Simulation summary

According to PET-OMAD-S (machine-learned potential), Rb2Mg8YLuSb8 in C2/m (+1% biaxial strain in the (001) plane) has an E_strained − E_unstrained of 1.332 meV atom⁻¹ and an average in-plane stress (σxx + σyy)/2 (tensile > 0) of 0.712 GPa.
At the rigid-ion Morse (force field) level, ordered Mg0.75Zn0.25O in P4/mmm, no. 123 (-1.2% uniaxial strain along [001]) shows an E_strained − E_unstrained of 1.108 meV atom⁻¹ and a σ_uniaxial (tensile > 0) of -3.189 GPa.
At the DFT-PBE level, α-GaPO4 in P3_121, no. 152 (+2.4% biaxial strain in the (0001) plane) shows an E_strained − E_unstrained of 2.648 meV atom⁻¹ and an average in-plane stress (σxx + σyy)/2 (tensile > 0) of 1.545 GPa.
According to DFT-PBEsol, ZrCoBi in F-43m (-1% uniaxial strain along [001]) has an E_strained − E_unstrained of 1.452 meV atom⁻¹ and a σ_uniaxial (tensile > 0) of -2.392 GPa.
According to MACE-MPA-0 (machine-learned potential), HfTa2Nb2N5 in I4mm, no. 107 (-1.6% biaxial strain in the (001) plane) has an E_strained − E_unstrained of 11.34 meV atom⁻¹ and an average in-plane stress (σxx + σyy)/2 (tensile > 0) of -10.62 GPa.
According to DFT-PBE, Na6Sn2S7 in C2/c, no. 15 (-2.25% biaxial strain in the (100) plane) has an E_strained − E_unstrained of 2.493 meV atom⁻¹ and an average in-plane stress (σxx + σyy)/2 (tensile > 0) of -0.701 GPa.
At the PET-MAD-S 1.6 (machine-learned potential) level, AuCoAs2 in P-3m1 (-1.5% biaxial strain in the (10-10) plane) (remark: doubtful: the cell's symmetry or starting geometry may have kept it from a lower structure) shows an E_strained − E_unstrained of -1.674 meV atom⁻¹.
At the PET-OMat-S (machine-learned potential) level, Ti2N2O in Cc, no. 9 (-1.2% biaxial strain in the (001) plane) shows an E_strained − E_unstrained of 4.332 meV atom⁻¹ and an average in-plane stress (σxx + σyy)/2 (tensile > 0) of -5.565 GPa.
According to PET-OMat-S+D3(BJ) (machine-learned potential), ordered WS0.75Se1.25 in P3m1, no. 156 (+2% biaxial strain in the (0001) plane) has an E_strained − E_unstrained of 11.23 meV atom⁻¹ and an average in-plane stress (σxx + σyy)/2 (tensile > 0) of 4.605 GPa.
According to PET-OMat-S (machine-learned potential), VCr3Si4 in R3, no. 146 (+2.4% biaxial strain in the (0001) plane) has an E_strained − E_unstrained of 14.37 meV atom⁻¹ and an average in-plane stress (σxx + σyy)/2 (tensile > 0) of 7.411 GPa.
At the PET-OMat-S (machine-learned potential) level, ScRh3Co3P4 in Pm, no. 6 (-3.6% uniaxial strain along [010], other dimensions held) shows an E_strained − E_unstrained of 15.30 meV atom⁻¹ and a σ_uniaxial (tensile > 0) of -11.10 GPa.
According to DFT-PBE, GaAl2As3 in P3m1, no. 156 (+2.4% biaxial strain in the (0001) plane, other dimensions held) has an E_strained − E_unstrained of 13.12 meV atom⁻¹ and an average in-plane stress (σxx + σyy)/2 (tensile > 0) of 3.521 GPa.
At the PET-OMAD-S (machine-learned potential) level, TiSi2TaC4 in P3m1 (+1.6% biaxial strain in the (11-20) plane, other dimensions held) shows an E_strained − E_unstrained of 8.718 meV atom⁻¹ and an average in-plane stress (σxx + σyy)/2 (tensile > 0) of 7.017 GPa.
According to DFT-PBEsol, HfZr2Nb2N5 in Cm, no. 8 (-3% uniaxial strain along [010]) (remark: doubtful) has an E_strained − E_unstrained of 13.11 meV atom⁻¹.
According to PET-OMAD-S (machine-learned potential), NbMoRu2 in P4/mmm, no. 123 (+1.5% biaxial strain in the (100) plane) has an E_strained − E_unstrained of 7.586 meV atom⁻¹ and an average in-plane stress (σxx + σyy)/2 (tensile > 0) of 5.297 GPa.
According to DFT-PBE, LiH2OCl in Cmcm (+1.5% biaxial strain in the (100) plane) has an E_strained − E_unstrained of 0.856 meV atom⁻¹ and an average in-plane stress (σxx + σyy)/2 (tensile > 0) of 0.775 GPa.
According to rigid-ion Morse (force field), TiGeSiO6 in P2, no. 3 (-1.2% uniaxial strain along [001]) has an E_strained − E_unstrained of 0.652 meV atom⁻¹ and a σ_uniaxial (tensile > 0) of -1.040 GPa.
At the PET-MAD-S 1.6 (machine-learned potential) level, a two-dimensional crystal of Ge2PbC3 (+1.2% biaxial strain in its plane) shows an E_strained − E_unstrained of 4.054 meV atom⁻¹ and an avg. in-plane σ2D (tension > 0) of 4.074 N/m.
At the SevenNet-0 (machine-learned potential) level, CuFeSe2 in P-42m, no. 111 (+3% biaxial strain in the (001) plane, other dimensions held) shows an E_strained − E_unstrained of 4.809 meV atom⁻¹ and an average in-plane stress (σxx + σyy)/2 (tensile > 0) of 1.192 GPa.
According to MACE-MPA-0 (machine-learned potential), ordered Na0.5Li0.5CuSe in P4mm, no. 99 (+1.5% uniaxial strain along [001]) has an E_strained − E_unstrained of 0.246 meV atom⁻¹ and a σ_uniaxial (tensile > 0) of 0.266 GPa.
According to MACE-MPA-0 (machine-learned potential), ordered Hf0.6Ti0.4N in R-3m, no. 166 (-2.4% biaxial strain in the (0001) plane, other dimensions held) has an E_strained − E_unstrained of 25.68 meV atom⁻¹ and an average in-plane stress (σxx + σyy)/2 (tensile > 0) of -16.64 GPa.
At the PET-OMAD-S (machine-learned potential) level, orthorhombic Ag3Sn (+1.6% biaxial strain in the (001) plane) shows an E_strained − E_unstrained of 2.263 meV atom⁻¹ and an average in-plane stress (σxx + σyy)/2 (tensile > 0) of 1.305 GPa.
At the PET-OMAD-S (machine-learned potential) level, PtPdSi2 in Pmn2_1, no. 31 (+2% biaxial strain in the (010) plane, other dimensions held) shows an E_strained − E_unstrained of 13.28 meV atom⁻¹ and an average in-plane stress (σxx + σyy)/2 (tensile > 0) of 6.849 GPa.
At the PET-MAD-S 1.6 (machine-learned potential) level, GaAl3B2P6 in Cm (-4.5% biaxial strain in the (100) plane, other dimensions held) shows an E_strained − E_unstrained of 55.05 meV atom⁻¹ and an average in-plane stress (σxx + σyy)/2 (tensile > 0) of -12.34 GPa.
At the GFN1-xTB (tight binding) level, Ge5Si3 in P3m1 (+1.2% biaxial strain in the (0001) plane) shows an E_strained − E_unstrained of 3.193 meV atom⁻¹ and an average in-plane stress (σxx + σyy)/2 (tensile > 0) of 1.804 GPa.
According to MACE-MPA-0 (machine-learned potential), Zr3Ge3N8 in Imm2, no. 44 (-1% uniaxial strain along [001]) has an E_strained − E_unstrained of 0.435 meV atom⁻¹ and a σ_uniaxial (tensile > 0) of -1.167 GPa.
According to MACE-MPA-0+D3(BJ) (machine-learned potential), ordered W0.5Mo0.5S1.5Te0.5 in Imm2, no. 44 (-0.75% biaxial strain in the (010) plane) has an E_strained − E_unstrained of 1.775 meV atom⁻¹ and an average in-plane stress (σxx + σyy)/2 (tensile > 0) of -1.972 GPa.
At the DFT-PBE level, In3GaSbAs3 in Pm (-1.5% biaxial strain in the (001) plane) shows an E_strained − E_unstrained of 3.988 meV atom⁻¹ and an average in-plane stress (σxx + σyy)/2 (tensile > 0) of -1.428 GPa.
According to SevenNet-l3i5 (machine-learned potential), PrAu2Al2 in P4/nmm, no. 129 (+1.5% biaxial strain in the (110) plane, other dimensions held) has an E_strained − E_unstrained of 5.793 meV atom⁻¹ and an average in-plane stress (σxx + σyy)/2 (tensile > 0) of 2.866 GPa.
At the MACE-MPA-0 (machine-learned potential) level, In2GeSiO7 in Cm, no. 8 (+2.4% biaxial strain in the (001) plane, other dimensions held) shows an E_strained − E_unstrained of 12.78 meV atom⁻¹ and an average in-plane stress (σxx + σyy)/2 (tensile > 0) of 6.319 GPa.
According to PET-OMat-S (machine-learned potential), MoCrSb4 in P2, no. 3 (-3% biaxial strain in the (010) plane, other dimensions held) has an E_strained − E_unstrained of 28.22 meV atom⁻¹ and an average in-plane stress (σxx + σyy)/2 (tensile > 0) of -7.077 GPa.
At the DFT-PBEsol level, Cd2Ta2O7 in Fd-3m (+3% uniaxial strain along [110], other dimensions held) shows an E_strained − E_unstrained of 9.142 meV atom⁻¹ and a σ_uniaxial (tensile > 0) of 7.845 GPa.